Computed values

Calculations on a-In2O3:H_i (180-atom supercell, sample 1) with DD-PBE0 + transition-state theory with r²SCAN prefactors (remark: a learned potential made the glass; the activation energy is too high, to judge by measurements) yield a log10 of the defect diffusivity in cm²/s, charge +1, 100 °C of -16.7, a log10 of the defect diffusivity in cm²/s, charge +1, 200 °C of -13.7, a log10 of the defect diffusivity in cm²/s, charge +1, 300 °C of -11.7 and a log10 of the defect diffusivity in cm²/s, charge +1, 400 °C of -10.2. With r²SCAN + transition-state theory, we obtain for low-density a-InGaZnO4 (5.53 g/cm³) with interstitial H (168-atom supercell, sample 6) (remark: a learned potential made the glass; the activation energy is too high, to judge by measurements) a log10 of the defect diffusion coefficient in cm²/s at 100 °C, with the Fermi level at the CBM and trapping at charge -1 of -19.8, a log10 of the defect diffusion coefficient in cm²/s at 200 °C, with the Fermi level at the CBM and trapping at charge -1 of -16.3, a log10 of the defect diffusion coefficient in cm²/s at 300 °C, with the Fermi level at the CBM and trapping at charge -1 of -14.0 and a log10 of the defect diffusion coefficient in cm²/s at 400 °C, with the Fermi level at the CBM and trapping at charge -1 of -12.4. With HSE06 (relaxed in HSE06) + transition-state theory with r²SCAN prefactors, we obtain for hydrogen interstitial (H_i) in amorphous In-Ga oxide with In:Ga = 2:1 (180-atom supercell, sample 8) (remark: a learned potential made the glass; the activation energy is too high, to judge by measurements) a log10 of the defect diffusivity in cm²/s, charge +1, 100 °C of -19.4, a log10 of the defect diffusivity in cm²/s, charge +1, 200 °C of -15.6, a log10 of the defect diffusivity in cm²/s, charge +1, 300 °C of -13.1 and a log10 of the defect diffusivity in cm²/s, charge +1, 400 °C of -11.3. Calculations on an O vacancy in amorphous In-Ga-Zn oxide (In:Ga:Zn = 4:1:1) (174-atom sample no. 3) with HSE06 + transition-state theory with r²SCAN prefactors (remark: a learned potential made the glass; not checked against measurements) yield a log10 of the defect diffusivity in cm²/s, charge +2, 100 °C of -15.9, a log10 of the defect diffusivity in cm²/s, charge +2, 200 °C of -13.0, a log10 of the defect diffusivity in cm²/s, charge +2, 300 °C of -11.1 and a log10 of the defect diffusivity in cm²/s, charge +2, 400 °C of -9.9. With HISS + transition-state theory with r²SCAN prefactors, we obtain for interstitial H in amorphous In-Ga-Zn-O with an In:Ga:Zn atomic ratio of 5:1:3 (168-atom supercell, sample 1) (remark: a learned potential made the glass; the activation energy is too high, to judge by measurements) a log10 of the defect diffusivity in cm²/s, charge +1, 100 °C of -19.1, a log10 of the defect diffusivity in cm²/s, charge +1, 200 °C of -15.3, a log10 of the defect diffusivity in cm²/s, charge +1, 300 °C of -12.8 and a log10 of the defect diffusivity in cm²/s, charge +1, 400 °C of -11.2. With HISS + transition-state theory with r²SCAN prefactors, we obtain for interstitial H in amorphous In-Ga oxide (In:Ga = 1:2) (180-atom sample no. 5) (remark: a learned potential made the glass; the activation energy is too high, to judge by measurements) a log10 of the defect diffusivity in cm²/s, charge +1, 100 °C of -19.6, a log10 of the defect diffusivity in cm²/s, charge +1, 200 °C of -15.7, a log10 of the defect diffusivity in cm²/s, charge +1, 300 °C of -13.2 and a log10 of the defect diffusivity in cm²/s, charge +1, 400 °C of -11.3. Calculations on interstitial H in amorphous Ga2O3 (180-atom sample no. 5) with HISS + transition-state theory with r²SCAN prefactors (remark: a learned potential made the glass; the activation energy is too high, to judge by measurements) yield a log10 of the defect diffusivity in cm²/s, charge +1, 100 °C of -21.4, a log10 of the defect diffusivity in cm²/s, charge +1, 200 °C of -17.2, a log10 of the defect diffusivity in cm²/s, charge +1, 300 °C of -14.4 and a log10 of the defect diffusivity in cm²/s, charge +1, 400 °C of -12.5. With r²SCAN + transition-state theory, we obtain for O-vacancy defect in an a-Ga-Zn-O film composition of Ga:Zn = 1:5 (atomic) (150-atom supercell, sample 3) (remark: a learned potential made the glass; not checked against measurements) a log10 of the defect diffusion coefficient in cm²/s at 100 °C, with the Fermi level at the CBM and trapping at charge 0 of -25.3, a log10 of the defect diffusion coefficient in cm²/s at 200 °C, with the Fermi level at the CBM and trapping at charge 0 of -20.4, a log10 of the defect diffusion coefficient in cm²/s at 300 °C, with the Fermi level at the CBM and trapping at charge 0 of -17.2 and a log10 of the defect diffusion coefficient in cm²/s at 400 °C, with the Fermi level at the CBM and trapping at charge 0 of -15.0. With HSE06 + transition-state theory with r²SCAN prefactors, we obtain for an O vacancy in amorphous In-Ga oxide (In:Ga = 1:1) (180-atom sample no. 3) (remark: a learned potential made the glass; not checked against measurements; the highest saddle's energy is only estimated; corrected for the glass's own relaxation) a log10 of the defect diffusivity in cm²/s, charge +2, 100 °C of -24.5, a log10 of the defect diffusivity in cm²/s, charge +2, 200 °C of -19.7, a log10 of the defect diffusivity in cm²/s, charge +2, 300 °C of -16.6 and a log10 of the defect diffusivity in cm²/s, charge +2, 400 °C of -14.4. With HSE06 + transition-state theory with r²SCAN prefactors, we obtain for oxygen vacancy in 2:1:2 amorphous In-Ga-Zn oxide (In:Ga:Zn cation ratio) (161-atom supercell, sample 3) (remark: a learned potential made the glass; not checked against measurements) a log10 of the defect diffusivity in cm²/s, charge +2, 100 °C of -20.0, a log10 of the defect diffusivity in cm²/s, charge +2, 200 °C of -16.1, a log10 of the defect diffusivity in cm²/s, charge +2, 300 °C of -13.6 and a log10 of the defect diffusivity in cm²/s, charge +2, 400 °C of -11.9. With HSE06 + transition-state theory with r²SCAN prefactors, we obtain for hydrogen interstitial (H_i) in amorphous Ga-Zn oxide with Ga:Zn = 2:1 (168-atom supercell, sample 4) (remark: a learned potential made the glass; the activation energy is too high, to judge by measurements) a log10 of the defect diffusion coefficient in cm²/s at 100 °C, with the Fermi level at the CBM and trapping at charge -1 of -19.6, a log10 of the defect diffusion coefficient in cm²/s at 200 °C, with the Fermi level at the CBM and trapping at charge -1 of -15.4, a log10 of the defect diffusion coefficient in cm²/s at 300 °C, with the Fermi level at the CBM and trapping at charge -1 of -12.8 and a log10 of the defect diffusion coefficient in cm²/s at 400 °C, with the Fermi level at the CBM and trapping at charge -1 of -11.0. With HSE06 (relaxed in HSE06) + transition-state theory with r²SCAN prefactors, we obtain for oxygen vacancy in 2:1:1 amorphous In-Ga-Zn oxide (In:Ga:Zn cation ratio) (171-atom supercell, sample 4) (remark: a learned potential made the glass; not checked against measurements; the highest saddle's energy is only estimated; corrected for the glass's own relaxation) a log10 of the defect diffusivity in cm²/s, charge +2, 100 °C of -16.6, a log10 of the defect diffusivity in cm²/s, charge +2, 200 °C of -13.4, a log10 of the defect diffusivity in cm²/s, charge +2, 300 °C of -11.4 and a log10 of the defect diffusivity in cm²/s, charge +2, 400 °C of -10.0. With HSE06 (relaxed in HSE06) + transition-state theory with r²SCAN prefactors, we obtain for hydrogen interstitial (H_i) in amorphous In-Ga oxide with In:Ga = 3:1 (180-atom supercell, sample 7) (remark: a learned potential made the glass; the activation energy is too high, to judge by measurements) a log10 of the defect diffusivity in cm²/s, charge +1, 100 °C of -17.0, a log10 of the defect diffusivity in cm²/s, charge +1, 200 °C of -13.6, a log10 of the defect diffusivity in cm²/s, charge +1, 300 °C of -11.4 and a log10 of the defect diffusivity in cm²/s, charge +1, 400 °C of -9.8. Calculations on O-vacancy defect in an a-Ga-Zn-O film composition of Ga:Zn = 1:2 (atomic) (156-atom supercell, sample 1) with DD-PBE0 + transition-state theory with r²SCAN prefactors (remark: a learned potential made the glass; not checked against measurements) yield a log10 of the defect diffusion coefficient in cm²/s at 100 °C, with the Fermi level at the CBM and trapping at charge 0 of -35.9, a log10 of the defect diffusion coefficient in cm²/s at 200 °C, with the Fermi level at the CBM and trapping at charge 0 of -28.1, a log10 of the defect diffusion coefficient in cm²/s at 300 °C, with the Fermi level at the CBM and trapping at charge 0 of -23.0 and a log10 of the defect diffusion coefficient in cm²/s at 400 °C, with the Fermi level at the CBM and trapping at charge 0 of -19.5. Calculations on oxygen vacancy in 10:1:1 amorphous In-Ga-Zn oxide (In:Ga:Zn cation ratio) (177-atom supercell, sample 7) with DD-PBE0 + transition-state theory with r²SCAN prefactors (remark: a learned potential made the glass; not checked against measurements; the highest saddle's energy is only estimated; corrected for the glass's own relaxation) yield a log10 of the defect diffusivity in cm²/s, charge +2, 100 °C of -17.6, a log10 of the defect diffusivity in cm²/s, charge +2, 200 °C of -14.4, a log10 of the defect diffusivity in cm²/s, charge +2, 300 °C of -12.4 and a log10 of the defect diffusivity in cm²/s, charge +2, 400 °C of -10.9. With DD-PBE0 + transition-state theory with r²SCAN prefactors, we obtain for interstitial H in amorphous In-Ga-Zn-O with an In:Ga:Zn atomic ratio of 2:3:1 (174-atom supercell, sample 6) (remark: a learned potential made the glass; the activation energy is too high, to judge by measurements) a log10 of the defect diffusivity in cm²/s, charge +1, 100 °C of -20.4, a log10 of the defect diffusivity in cm²/s, charge +1, 200 °C of -16.6, a log10 of the defect diffusivity in cm²/s, charge +1, 300 °C of -14.1 and a log10 of the defect diffusivity in cm²/s, charge +1, 400 °C of -12.3. With HSE06 (relaxed in HSE06) + transition-state theory with r²SCAN prefactors, we obtain for oxygen vacancy in 3:2:1 amorphous In-Ga-Zn oxide (In:Ga:Zn cation ratio) (174-atom supercell, sample 7) (remark: a learned potential made the glass; not checked against measurements) a log10 of the defect diffusivity in cm²/s, charge +2, 100 °C of -16.1, a log10 of the defect diffusivity in cm²/s, charge +2, 200 °C of -13.1, a log10 of the defect diffusivity in cm²/s, charge +2, 300 °C of -11.1 and a log10 of the defect diffusivity in cm²/s, charge +2, 400 °C of -9.7. With HSE06 (relaxed in HSE06) + transition-state theory with r²SCAN prefactors, we obtain for interstitial H in amorphous In-Ga oxide (In:Ga = 1:5) (180-atom sample no. 7) (remark: a learned potential made the glass; the activation energy is too high, to judge by measurements) a log10 of the defect diffusivity in cm²/s, charge +1, 100 °C of -18.7, a log10 of the defect diffusivity in cm²/s, charge +1, 200 °C of -15.0, a log10 of the defect diffusivity in cm²/s, charge +1, 300 °C of -12.5 and a log10 of the defect diffusivity in cm²/s, charge +1, 400 °C of -10.8. With HSE06 (relaxed in HSE06) + transition-state theory with r²SCAN prefactors, we obtain for interstitial H in amorphous In-Ga-Zn oxide (In:Ga:Zn = 2:2:1) (168-atom sample no. 4) (remark: a learned potential made the glass; the activation energy is too high, to judge by measurements) a log10 of the defect diffusion coefficient in cm²/s at 100 °C, with the Fermi level at the CBM and trapping at charge -1 of -18.7, a log10 of the defect diffusion coefficient in cm²/s at 200 °C, with the Fermi level at the CBM and trapping at charge -1 of -15.3, a log10 of the defect diffusion coefficient in cm²/s at 300 °C, with the Fermi level at the CBM and trapping at charge -1 of -13.1 and a log10 of the defect diffusion coefficient in cm²/s at 400 °C, with the Fermi level at the CBM and trapping at charge -1 of -11.5. Calculations on oxygen vacancy in 1:1:2 amorphous In-Ga-Zn oxide (In:Ga:Zn cation ratio) (162-atom supercell, sample 1) with r²SCAN + transition-state theory (remark: a learned potential made the glass; not checked against measurements; corrected for the glass's own relaxation) yield a log10 of the defect diffusion coefficient in cm²/s at 100 °C, with the Fermi level at the CBM and trapping at charge 0 of -19.2, a log10 of the defect diffusion coefficient in cm²/s at 200 °C, with the Fermi level at the CBM and trapping at charge 0 of -15.7, a log10 of the defect diffusion coefficient in cm²/s at 300 °C, with the Fermi level at the CBM and trapping at charge 0 of -13.4 and a log10 of the defect diffusion coefficient in cm²/s at 400 °C, with the Fermi level at the CBM and trapping at charge 0 of -11.9. Calculations on interstitial H in amorphous In-Ga-Zn-O with an In:Ga:Zn atomic ratio of 1:4:1 (174-atom supercell, sample 2) with HSE06 + transition-state theory with r²SCAN prefactors (remark: a learned potential made the glass; the activation energy is too high, to judge by measurements) yield a log10 of the defect diffusion coefficient in cm²/s at 100 °C, with the Fermi level at the CBM and trapping at charge -1 of -19.7, a log10 of the defect diffusion coefficient in cm²/s at 200 °C, with the Fermi level at the CBM and trapping at charge -1 of -15.9, a log10 of the defect diffusion coefficient in cm²/s at 300 °C, with the Fermi level at the CBM and trapping at charge -1 of -13.4 and a log10 of the defect diffusion coefficient in cm²/s at 400 °C, with the Fermi level at the CBM and trapping at charge -1 of -11.7. With r²SCAN + transition-state theory, we obtain for hydrogen interstitial (H_i) in amorphous Ga-Zn oxide with Ga:Zn = 1:1 (mean across samples) (remark: a learned potential made the glass; the activation energy is too high, to judge by measurements) a log10 of the defect diffusion coefficient in cm²/s at 100 °C, with the Fermi level at the CBM and trapping at charge -1 of -16.7, a log10 of the defect diffusion coefficient in cm²/s at 200 °C, with the Fermi level at the CBM and trapping at charge -1 of -13.5, a log10 of the defect diffusion coefficient in cm²/s at 300 °C, with the Fermi level at the CBM and trapping at charge -1 of -11.4 and a log10 of the defect diffusion coefficient in cm²/s at 400 °C, with the Fermi level at the CBM and trapping at charge -1 of -9.9. With HSE06 (relaxed in HSE06) + transition-state theory with r²SCAN prefactors, we obtain for interstitial H in amorphous In-Ga-Zn-O with an In:Ga:Zn atomic ratio of 4:2:3 (168-atom supercell, sample 1) (remark: a learned potential made the glass; the activation energy is too high, to judge by measurements) a log10 of the defect diffusivity in cm²/s, charge +1, 100 °C of -21.2, a log10 of the defect diffusivity in cm²/s, charge +1, 200 °C of -16.7, a log10 of the defect diffusivity in cm²/s, charge +1, 300 °C of -13.8 and a log10 of the defect diffusivity in cm²/s, charge +1, 400 °C of -11.8. With DD-PBE0 + transition-state theory with r²SCAN prefactors, we obtain for oxygen vacancy in 1:3:6 amorphous In-Ga-Zn oxide (In:Ga:Zn cation ratio) (154-atom supercell, sample 7) (remark: a learned potential made the glass; not checked against measurements) a log10 of the defect diffusion coefficient in cm²/s at 100 °C, with the Fermi level at the CBM and trapping at charge 0 of -44.9, a log10 of the defect diffusion coefficient in cm²/s at 200 °C, with the Fermi level at the CBM and trapping at charge 0 of -35.8, a log10 of the defect diffusion coefficient in cm²/s at 300 °C, with the Fermi level at the CBM and trapping at charge 0 of -29.9 and a log10 of the defect diffusion coefficient in cm²/s at 400 °C, with the Fermi level at the CBM and trapping at charge 0 of -25.7. Calculations on interstitial H in amorphous In-Ga-Zn-O with an In:Ga:Zn atomic ratio of 1:2:1 (mean across samples) with r²SCAN + transition-state theory (remark: a learned potential made the glass; the activation energy is too high, to judge by measurements) yield a log10 of the defect diffusion coefficient in cm²/s at 100 °C, with the Fermi level at the CBM and trapping at charge -1 of -19.0, a log10 of the defect diffusion coefficient in cm²/s at 200 °C, with the Fermi level at the CBM and trapping at charge -1 of -15.3, a log10 of the defect diffusion coefficient in cm²/s at 300 °C, with the Fermi level at the CBM and trapping at charge -1 of -12.9 and a log10 of the defect diffusion coefficient in cm²/s at 400 °C, with the Fermi level at the CBM and trapping at charge -1 of -11.2. With HISS + transition-state theory with r²SCAN prefactors, we obtain for interstitial H in amorphous In-Ga-Zn-O with an In:Ga:Zn atomic ratio of 1:3:2 (mean across samples) (remark: a learned potential made the glass; the activation energy is too high, to judge by measurements) a log10 of the defect diffusion coefficient in cm²/s at 100 °C, with the Fermi level at the CBM and trapping at charge -1 of -21.3, a log10 of the defect diffusion coefficient in cm²/s at 200 °C, with the Fermi level at the CBM and trapping at charge -1 of -17.1, a log10 of the defect diffusion coefficient in cm²/s at 300 °C, with the Fermi level at the CBM and trapping at charge -1 of -14.3 and a log10 of the defect diffusion coefficient in cm²/s at 400 °C, with the Fermi level at the CBM and trapping at charge -1 of -12.4. Calculations on interstitial H in amorphous Ga-Zn oxide (Ga:Zn = 5:1) (174-atom sample no. 1) with DD-PBE0 + transition-state theory with r²SCAN prefactors (remark: a learned potential made the glass; the activation energy is too high, to judge by measurements) yield a log10 of the defect diffusivity in cm²/s, charge +1, 100 °C of -20.5, a log10 of the defect diffusivity in cm²/s, charge +1, 200 °C of -16.5, a log10 of the defect diffusivity in cm²/s, charge +1, 300 °C of -13.8 and a log10 of the defect diffusivity in cm²/s, charge +1, 400 °C of -12.0. Calculations on oxygen vacancy in 2:1:3 amorphous In-Ga-Zn oxide (In:Ga:Zn cation ratio) (mean across samples) with HISS + transition-state theory with r²SCAN prefactors (remark: a learned potential made the glass; not checked against measurements) yield a log10 of the defect diffusion coefficient in cm²/s at 100 °C, with the Fermi level at the CBM and trapping at charge 0 of -22.4, a log10 of the defect diffusion coefficient in cm²/s at 200 °C, with the Fermi level at the CBM and trapping at charge 0 of -18.0, a log10 of the defect diffusion coefficient in cm²/s at 300 °C, with the Fermi level at the CBM and trapping at charge 0 of -15.1 and a log10 of the defect diffusion coefficient in cm²/s at 400 °C, with the Fermi level at the CBM and trapping at charge 0 of -13.0. Calculations on an O vacancy in amorphous In-Ga-Zn oxide (In:Ga:Zn = 3:1:2) (168-atom sample no. 4) with r²SCAN + transition-state theory (remark: a learned potential made the glass; not checked against measurements; corrected for the glass's own relaxation) yield a log10 of the defect diffusion coefficient in cm²/s at 100 °C, with the Fermi level at the CBM and trapping at charge 0 of -21.3, a log10 of the defect diffusion coefficient in cm²/s at 200 °C, with the Fermi level at the CBM and trapping at charge 0 of -16.8, a log10 of the defect diffusion coefficient in cm²/s at 300 °C, with the Fermi level at the CBM and trapping at charge 0 of -13.9 and a log10 of the defect diffusion coefficient in cm²/s at 400 °C, with the Fermi level at the CBM and trapping at charge 0 of -11.9. Calculations on hydrogen interstitial (H_i) in amorphous In-Zn oxide with In:Zn = 1:3 (153-atom supercell, sample 4) with HSE06 (relaxed in HSE06) + transition-state theory with r²SCAN prefactors (remark: a learned potential made the glass; the activation energy is too high, to judge by measurements; the highest saddle's energy is only estimated) yield a log10 of the defect diffusivity in cm²/s, charge +1, 100 °C of -14.7, a log10 of the defect diffusivity in cm²/s, charge +1, 200 °C of -11.8, a log10 of the defect diffusivity in cm²/s, charge +1, 300 °C of -10.0 and a log10 of the defect diffusivity in cm²/s, charge +1, 400 °C of -8.7.